Calculated properties

tetragonal Y2MgInN [#123]; r2SCAN meta-GGA; quadrupole coupling size (N) 1.39 MHz; highest NQR line (N) 1.04 MHz
tetragonal HfTi2Ta [#123]; r2SCAN meta-GGA; quadrupole coupling size (Ti) 4.18 MHz; highest NQR line (Ti) 0.895 MHz; field gradient Vzz (Ta) 12.1 ×10²¹ V/m²; field gradient's asymmetry (Ta) 0.00; quadrupole coupling size (Ta) 924 MHz; highest NQR line (Ta) 198 MHz
orthorhombic CsCuSc2S4 [#63]; r2SCAN meta-GGA; quadrupole coupling size (Cu) 17.0 MHz; highest NQR line (Cu) 8.80 MHz; field gradient Vzz (Sc) 0.90 ×10²¹ V/m²; field gradient's asymmetry (Sc) 0.78; quadrupole coupling size (Sc) 4.80 MHz; highest NQR line (Sc) 0.961 MHz
rhombohedral Sr3AgBiO6 [#167]; r2SCAN meta-GGA; quadrupole coupling size (O) 4.75 MHz; highest NQR line (O) 1.38 MHz
tetragonal SrAg2GaGe [#107]; r2SCAN meta-GGA; quadrupole coupling size (Ge) 25.0 MHz; highest NQR line (Ge) 4.17 MHz
monoclinic RbUOSe2 [#11]; r2SCAN+rVV10; quadrupole coupling size (O) 0.666 MHz; highest NQR line (O) 0.199 MHz
monoclinic LiSrSmS3 [#12]; r2SCAN meta-GGA; quadrupole coupling size (Sr) 23.7 MHz; highest NQR line (Sr) 3.93 MHz
Rb5OBr [C2/c]; r2SCAN+rVV10; quadrupole coupling size (Br) 17.0 MHz; highest NQR line (Br) 8.91 MHz